Task: estimate the PW6B95-D3(BJ)//ωB97X-D3(BJ) (ωB97X-V for some structures) result for the gas-phase complex formed between WOF4 and BH3 prior to the addition step that gives WH(BH2O)F4 (total electron spin 0) (remark: not checked against measurements).
Answer: ΔH(298 K) relative to separated reactants -50.9 kJ/mol

Task: estimate the DFT (PBEsol) result for an oxygen interstitial (O_i) in rocksalt zirconium nitride (minimum-energy geometry along the jump path) (remark: not checked against measurements).
Answer: principal value of the isotropic elastic dipole tensor, P (positive = expansive) 17.8 eV